scission of surface-bound CCHCHCHC into surface-bound CHCHC and CHC on Rh(211) predosed with O to 5.6 atoms/nm², periodic surface cell of 1.07 square nanometres by rev-vdW-DF2 (remark: the layer rearranges into a higher form than its reference, and a lower one may exist; the search may have missed a lower arrangement of the layer) => C–C separation in the transition state of the bond undergoing scission 2.27 Å, absolute value of the transition-state imaginary frequency, frozen slab 233 cm⁻¹, net charge on the adsorbate at the saddle point (Bader partitioning) -0.72 e, zero-point energy contribution to the forward activation barrier -0.12 eV
scission of surface-bound CCHCHCC into surface-bound CHCHCC and a carbon adatom on the Al/Ru termination of RuAl(110) by rev-vdW-DF2 => C–C separation in the transition state of the bond undergoing scission 2.06 Å, absolute value of the transition-state imaginary frequency, frozen slab 304 cm⁻¹, net charge on the adsorbate at the saddle point (Bader partitioning) -1.83 e, zero-point energy contribution to the forward activation barrier -0.07 eV
ring-opening step cyclo[C(CH2C)CHCHCHCH]* -> CHCHCHCHCCH2C* on the Ir(100) surface by rev-vdW-DF2 => C–C separation in the transition state of the bond undergoing scission 1.97 Å, absolute value of the transition-state imaginary frequency, frozen slab 431 cm⁻¹, net charge on the adsorbate at the saddle point (Bader partitioning) -0.53 e, zero-point energy contribution to the forward activation barrier -0.06 eV
splitting of (CH3)3CNH* into CH3C(CH3)NH* + CH3* on the mixed hafnium/nitrogen-terminated HfN(100) surface by rev-vdW-DF2 => C–C separation in the transition state of the bond undergoing scission 2.26 Å, absolute value of the transition-state imaginary frequency, frozen slab 539 cm⁻¹, net charge on the adsorbate at the saddle point (Bader partitioning) -0.70 e, zero-point energy contribution to the forward activation barrier -0.09 eV
breakdown of CCHCHCO already adsorbed on platinum (111) into CHCHC* and CO* by rev-vdW-DF2 => C–C separation in the transition state of the bond undergoing scission 2.10 Å, absolute value of the transition-state imaginary frequency, frozen slab 562 cm⁻¹, net charge on the adsorbate at the saddle point (Bader partitioning) -0.26 e, zero-point energy contribution to the forward activation barrier -0.10 eV